| compound | space group | theory | remark | result |
|---|---|---|---|---|
| tetragonal CrPd9Ag2 | P4/mmm | GAM | not the ground state | density of states N(E) averaged over approximately EF ± 0.4 eV 1.108 states/eV per atom; degree of spin polarisation around EF 24.82 %; highest spin moment of any atom 3.210 Bohr magnetons |
| LiCuGa2Se4 | I-42m | PBEsol+D3 | - | θD^el 247.8 K |